Simulation summary

compound & case & functional & remark & Bader charge of the reacting Hf atom at the transition state [e] & Bader charge of the reacting Mg atom at the transition state [e] & Bader charge of the reacting H atom at the transition state [e] \\
\hline
hydroxylated monoclinic HfO2(-111), with 2.3 terminal OH and 2.3 bridging OH per nm² & reaction O-H* + O-Mg(OH)* → (O)2Mg* + H2O (condensation; following O-H* + MgCp2 → O-Mg(C5H5)* + CpH and then O-Mg(C5H5)* + H2O → O-Mg(OH)* + CpH; the grafted Mg is bonded to two O and one OH of the surface), 1.31 nm² cell & r2SCAN+rVV10 & charges from the smooth valence density & 2.65 & 1.68 & 0.63 \\